HSEsol predicts that a sheet of WMoS4 has a theoretical minimum direct band gap of 2.192 eV.
mBJ gives Zn2SnSiO6 [R3] a theoretical minimum direct band gap of 4.413 eV.